| formula | symmetry | case | method | result |
|---|---|---|---|---|
| SnMoS2Se2 | P-6m2, #187 | on the lattice of TiMoS2Se2 | r2SCAN+rVV10 | average distance from each atom to its closest neighbor 2.526 Å; mean bond length between the Sn site and its 6 nearest neighbours 2.522 Å |
| BaAl2C2 | P-3m1 | on the lattice of SrAl2C2 | r2SCAN | average distance from each atom to its closest neighbor 2.221 Å; mean bond length between the Ba site and its 18 nearest neighbours 3.204 Å |
| BaCaGeBi | Pmmm | on the lattice of BaCaSnBi | r2SCAN | average distance from each atom to its closest neighbor 3.571 Å; mean bond length between the Ge site and its 12 nearest neighbours 3.646 Å |
| CdAl2Te4 | P-42m, #111 | on the lattice of ZnAl2Te4 | r2SCAN | average distance from each atom to its closest neighbor 2.645 Å; mean bond length between the Cd site and its 4 nearest neighbours 2.768 Å |
| Hf2TaNbGe2 | Immm, #71 | +4.5% shear strain between [001] and [010] | r2SCAN | average distance from each atom to its closest neighbor 2.747 Å; d_min(Ta–first shell) 2.724 Å; longest Ta–X distance (X = first-shell neighbor) 2.775 Å |
| CdAlSbSe | R3m, #160 | -3.6% biaxial strain in the (0001) plane, other dimensions held | r2SCAN | average distance from each atom to its closest neighbor 2.504 Å; d_min(Se–first shell) 2.392 Å; longest Se–X distance (X = first-shell neighbor) 2.644 Å |
| Sn2Cd4SeTe5 | P3m1, #156 | on the lattice of Sn2Ge4SeTe5 | PBEsol | average distance from each atom to its closest neighbor 2.980 Å; mean bond length between the Cd site and its 6 nearest neighbours 2.982 Å |
| Sc2TiGeN | P4/mmm, #123 | on the lattice of Sc2TiSnN | r2SCAN | average distance from each atom to its closest neighbor 2.331 Å; mean bond length between the Ge site and its 12 nearest neighbours 3.092 Å |
| AgCu8 | I4/mmm, #139 | +2.4% biaxial strain in the (001) plane, other dimensions held | r2SCAN | average distance from each atom to its closest neighbor 2.549 Å; d_min(Ag–first shell) 2.708 Å; longest Ag–X distance (X = first-shell neighbor) 2.782 Å |
| NaZnBi | P6_3mc, #186 | on the lattice of NaZnSb | PBEsol | average distance from each atom to its closest neighbor 2.813 Å; mean bond length between the Bi site and its 10 nearest neighbours 3.047 Å |
| dititanium carbide (Ti2C) | Pnnm, #58 | on the lattice of Sc2C | PBEsol | average distance from each atom to its closest neighbor 2.228 Å; mean bond length between the Ti site and its 3 nearest neighbours 2.276 Å |
| Ti2PdAu | Fm-3m, #225 | on the lattice of Sc2PdAu | r2SCAN | average distance from each atom to its closest neighbor 2.893 Å; mean bond length between the Ti site and its 8 nearest neighbours 2.893 Å |